Simulation summary

Crystal, Symmetry, Theory, Result
monoclinic CoRh3Sb4, "Pm, no. 6", r²SCAN, "electrons per atom (filled shells, Co 3d) 8.0; band centre from the Fermi level (filled shells, Co 3d) -1.79 eV; electrons per atom (filled shells, Rh 4d) 8.5; band centre from the Fermi level (filled shells, Rh 4d) -2.86 eV; electrons per atom (filled shells, Sb 5s) 1.6; band centre from the Fermi level (filled shells, Sb 5s) -10.09 eV"
tetragonal BaPtZnGe2, "I-4m2, no. 119", r²SCAN, "electrons per atom (filled shells, Ba 5p) 6.0; band centre from the Fermi level (filled shells, Ba 5p) -13.28 eV; electrons per atom (filled shells, Pt 5d) 9.1; band centre from the Fermi level (filled shells, Pt 5d) -3.28 eV; electrons per atom (filled shells, Zn 3d) 10; band centre from the Fermi level (filled shells, Zn 3d) -7.53 eV"